First-principles data

antiperovskite Ti3TlN
functional: DFT-r2SCAN
bulk modulus: 153 GPa